Calculated properties

Calculations on the gas-phase reaction AlH(CH3)F → AlF + CH4 with r2SCAN-D4//PBE0-D3(BJ) (remark: the same calculation in ωB97M-V missed its lab check on main-group barriers) yield a ΔH‡_298 (single step) of 312.9 kJ mol⁻¹. With r²SCAN, we obtain for InAs (space group F-43m) doped with Be to 1.1×10²¹ cm⁻³ (6.25% substitution of In) (periodic array of neutral dopants, at the undoped r2SCAN+rVV10 lattice, no spin-orbit coupling) (remark: not checked against measurements) a penetration of the Fermi level into the valence band of 0.270 eV and a Fermi level position below the conduction band minimum of 0.470 eV. With HSE06+rVV10 on r2SCAN+rVV10 geometries, we obtain for one Sn adatom on unsupported graphene with a divacancy whose 4 edge carbons are replaced in alternation by N and O (remark: the same calculation in r2SCAN+rVV10 missed its lab check) a maximum binding energy over all sites, relative to the free atom (positive = bound) of 2.65 eV, an E_TS (through-sheet penetration, free atom = 0) of -0.44 eV, an energy at the global minimum site vs. adatom on the pristine sheet of -2.19 eV and an energy difference between the penetration transition state and an adatom on the pristine sheet, positive if the transition state is higher of 0.02 eV. Calculations on PtHg2 (P4/mmm) with r2SCAN + Boltzmann transport with electron-phonon scattering (remark: this method missed its lab check; the lattice has imaginary phonons at 295 K in one or more functionals) yield a ρ_a(295 K), phonon-limited of 8.22 uOhm cm, a phonon-limited electrical resistivity along c at 295 K of 14.2 uOhm cm, a 295 K lattice-scattering resistivity ρ_ph (harmonic mean over the three principal axes) of 9.56 uOhm cm and an electron mean free path at 295 K, ρλ/ρ_ph of 13.9 nm. With PBEsol on rescaled r2SCAN geometries, we obtain for CuAl2 (copper dialuminide) (I4/mcm) (remark: not checked against measurements) an area-normalized bulk ballistic conductance G_bal/A along [1-1-1] at 300 K of 0.983 ×10¹⁵ S/m². With LAK on r2SCAN geometries, we obtain for an O atom (bonded to 1 In, 1 Ga and 1 Zn; 2.32 Å from the defect) at an O vacancy holding two H (charge 0; as two H on metals; the missing O was bonded to 2 Ga and 1 Zn; nearest metals Zn at 1.8 Å, Ga at 2.0 Å, Ga at 2.2 Å, In at 3.6 Å and Zn at 3.7 Å) in melt-quenched amorphous InGaZnO4 (quench rate 270 K/ps) (remark: such values missed their lab check; a learned potential made the glass; includes a lasting rearrangement of the glass) a nuclear quadrupole coupling constant C_Q of ¹⁷O of -5.19 MHz. With a mean-field microkinetic model on optB88-vdW//rev-vdW-DF2 (worse than guessing on published processes), we obtain for NiSi2-on-NiSi2(111) thermal ALD (Si-terminated starting surface, Ni(CH2CHCH2)2 pulse then SiH2Cl2 pulse) (doses: 10 Pa for 2 s then 100 Pa for 10 s, with 5 s purges) (remark: this model missed its lab check; growth from the precursor alone may be false; the model has no sink for the precursor's carbon, so any that stays limits growth; saturation is unsure, as dense layers rebuild the surface; self-limited growth, off the film's composition; may be a numerical spike; growth that counts as self-limited may still rise with the dose) a net growth per cycle (GPC) of Ni at 300 °C of 8.1 atoms/nm² and a net growth per cycle (GPC) of Si at 300 °C of 0.014 atoms/nm². With binary-encounter-Bethe (BEB) theory on Hartree-Fock orbitals with an ωB97M-V threshold, we obtain for gaseous SeMe (name: methylselenium) (remark: not checked against measurements) a total ionisation cross section σ_ion for 10 eV electrons of 0.221 Å², a total ionisation cross section σ_ion for 12 eV electrons of 0.774 Å², a total ionisation cross section σ_ion for 15 eV electrons of 1.80 Å², a total ionisation cross section σ_ion for 20 eV electrons of 3.48 Å², a total ionisation cross section σ_ion for 30 eV electrons of 5.65 Å² and a total ionisation cross section σ_ion for 50 eV electrons of 7.15 Å². Calculations on tmm adsorbed on Al-terminated RuAl(100) (tmm: trimethylenemethane) with rev-vdW-DF2 yield a net atoms-in-molecules (AIM) charge of the adsorbate of -1.56 e, a work function change upon adsorption at one adsorbate per 1.07 nm² of 0.23 eV and an ω_max of the adsorbate (harmonic) of 3063 cm-1. With RPBE//rev-vdW-DF2, we obtain for the decomposition SiClF2* → SiClF* + F* over MnP-structured RhSi (011), Si termination, axes b < a < c an activation barrier relative to the adsorbed reactant of 0.29 eV. With r²SCAN, we obtain for the polar Pca2₁ phase of HfO2 with 6.25 cat.% La and compensating vacancies on 1.56% of O sites (stress-free, one quasi-random Hf30La2O63 cell) (remark: not checked against measurements) a ⟨ε_∞⟩ of 4.68. Calculations on the gas-phase reaction TiCp2HMe → TiCp2 + CH4 with PBE0-D3(BJ) yield an imaginary frequency of the transition state (absolute value) of 875 cm-1, a d(Ti-H) of the breaking bond in the transition state of 1.685 Å, a d(Ti-C) of the breaking bond in the transition state of 2.201 Å and a C···H separation in the TS structure for the nascent bond of 1.456 Å. With GGA-PBEsol, we obtain for the polar Pca2₁ phase of Hf0.5Zr0.5O2 with 18.8 cat.% Gd and compensating vacancies on 4.69% of O sites (stress-free, one quasi-random Hf13Zr13Gd6O61 cell) (remark: not checked against measurements; the polar phase is strongly distorted; a more distorted form of the stress-free polar phase is lower) a B_VRH of 192 GPa and a VRH shear modulus of 78 GPa. With BEEF-vdW on rescaled rev-vdW-DF2 geometries, we obtain for Ta_Mo in Mo(100) (site depth 4.6 Å) (remark: the same calculation in rev-vdW-DF2 missed its lab check on pure metals) a substitutional formation energy E_form (Ta supplied by solid tantalum, Mo removed to solid molybdenum) of -0.34 eV. With ωB97X-D3(BJ), we obtain for gaseous RhMe(CO)3⁺ (doublet, cation of: tricarbonyl(methyl)rhodium) a zero-point energy of 1.664 eV. Calculations on the non-polar Pbcn phase of Hf0.5Zr0.5O2 with 6.25% of the cations replaced by Ce (clamped to the polar phase's (001) plane at -2% biaxial strain, in its own lowest orientation, one quasi-random Hf15Zr15Ce2O64 cell) with r²SCAN (remark: not checked against measurements) yield a total energy difference with respect to the Pca2_1 ferroelectric film of 13.2 meV per formula unit.